reaction (MeCp)* → cyclo[C(CH2)CHCHCHCH]* + H* on Hf/N-terminated HfN(100)
functional: rev-vdW-DF2
remark: this method missed its lab check
barrier height from the adsorbed reactant to the transition state: 1.12 eV

freestanding HfO2 membrane with (100) faces and 6 cation layers, derived from the polar oIII polymorph (Pca2_1), polar axis c, bare 1×2 supercell (51 Å²), 1 Al_Hf and 1 F_O in the second cation layer
functional: PBEsol on r2SCAN+rVV10 geometries
remark: not checked against measurements; includes a lasting rearrangement of the host
Al solution energy with corundum Al2O3 and HF as sources and monoclinic HfO2 and H2O as sinks: -0.656 eV per Al
E_vac offset change vs. undoped film (dopant-side face − far face): 0.35 eV

bare InP (110) substrate, C atom (bonded to H, N and C; one of 2 alike) of intact adsorbed pyridine, at a coverage of 0.68/nm²
functional: r2SCAN ΔSCF on r2SCAN+rVV10 geometries
remark: not checked against measurements
initial-state part of the C 1s shift (relative to C bonded to H, N and C in gaseous pyridine): 1.60 eV

clean anatase TiO2(101), Cl atom (bonded to Si; one of 5 alike) of intact adsorbed Si2Cl6, at a coverage of 0.86/nm²
functional: r2SCAN ΔSCF on r2SCAN+rVV10 geometries
remark: not checked against measurements; at best metastable, as a reacted form is lower
Cl 2p3/2 XPS chemical shift referenced to the Cl atom bonded to Si in the free Si2Cl6 molecule: -0.59 eV
Cl 2p3/2 BE shift, initial-state part (reference: Cl bonded to Si in gas-phase Si2Cl6): 0.42 eV
electronic relaxation part of the chlorine 2p3/2 XPS shift, referenced to Cl attached to Si in Si2Cl6 vapour: -1.01 eV

hydroxylated α-cristobalite SiO2(101) (single silanols, 4.9 OH/nm²), O atom (in C5H15N2O3Sn; bonded to C and O) of the adsorbed product of the step O-SnMe(NMe2)2* + O3 → O-Sn(NMe2)2(OOOMe)* (earlier: SnMe(NMe2)3 binds at O-H and loses NMe2 as HNMe2), at a coverage of 0.61/nm²
functional: HSE06 ΔSCF on r2SCAN+rVV10 geometries
remark: not checked against measurements; the product may have lower forms
O 1s core-level shift with respect to O bound to another O in gaseous O3: -1.97 eV

amorphous In-Ga-Zn oxide (In:Ga:Zn = 1:4:1), O atom (bonded to 3 Ga at 1.81 to 2.12 Å), defect-free, quenched sample 4
functional: HSE06 on r2SCAN geometries
remark: such values missed their lab check; a learned potential made the glass
nuclear quadrupole coupling constant C_Q of ¹⁷O: 3.37 MHz

P-doped InAs (F-43m, 2.8×10²⁰ cm⁻³, 1.56% of As sites substituted), periodic doping, neutral charge state, lattice vectors held at pristine r2SCAN+rVV10 values, SOC off
functional: r²SCAN
remark: not checked against measurements
root-mean-square matrix element for electron scattering by dopants, multiplied by the cell volume, at wavevector transfer 0.45 Å⁻¹ and 1.25 eV from the band edge: 15 eV Å³

hydrogen interstitial (H_i) in amorphous In-Sc oxide with In:Sc = 5:1, Q = +1, μ3-hydroxo, r(In–O) = 2.14, 2.35 Å, r(Sc–O) = 2.17 Å, shortest r(H···O′) = 1.63 Å
functional: r²SCAN
remark: a learned potential made the glass; this method's wavenumbers just missed their lab check
O-H stretching mode frequency (harmonic): 2875 cm⁻¹
interatomic distance of the O–H bond: 1.007 Å
Bader charge of the hydrogen atom: 0.63 e